r²SCAN+rVV10 predicts that initially bare amorphous HfO2, after replacing 2.5 O per nm² by 2 Br each (1.20 nm² cell) (remark: a rebuilt layer, which a real surface needn't reach; from a provisional projection; one patch of a glass that a learned potential made) has a bond-averaged Br-Hf ICOHP for added Br atoms with Hf coordination number 2 of -2.82 eV and a mean ICOBI per Br–Hf bond, added Br with 2 Hf neighbors of 0.48.